Calculated properties

Q: What does HSE06 hybrid DFT give for BaMgO₂ in P4/mmm?
A: The density is 4.858 g/cm³, the mean distance to the nearest neighbour is 2.526 Å, the mean distance from Mg to its 6 nearest neighbours is 2.548 Å and the mean distance from Ba to its 6 nearest neighbours is 2.548 Å.